isolated slab with 7 metal-atom layers built from bulk ferroelectric Pca21 HfO$_2$ in the (101) orientation, polar axis c, bare | r2SCAN+rVV10 (remark: not checked against measurements; it may have no barrier to the lower form; only metastable) | average bond distance in metal layer 1 counting from the positively polarised surface 2.061 Å | average bond distance in metal layer 2 counting from the positively polarised surface 2.119 Å | average bond distance in metal layer 3 counting from the positively polarised surface 2.124 Å | average bond distance in metal layer 4 counting from the positively polarised surface 2.118 Å | average bond distance in metal layer 5 counting from the positively polarised surface 2.127 Å | average bond distance in metal layer 6 counting from the positively polarised surface 2.101 Å
isolated slab with 5 metal-atom layers built from bulk P21/c ZrO$_2$ in the (-111) orientation, with 1 HF taken up on each face per 44 Å² cell | r2SCAN+rVV10 (remark: not checked against measurements) | average nearest-neighbour bond length in cation plane 1 counted inwards from the surface (mean of upper and lower faces) 2.139 Å | average nearest-neighbour bond length in cation plane 2 counted inwards from the surface (mean of upper and lower faces) 2.145 Å | average nearest-neighbour bond length in cation plane 3 counted inwards from the surface (mean of upper and lower faces) 2.143 Å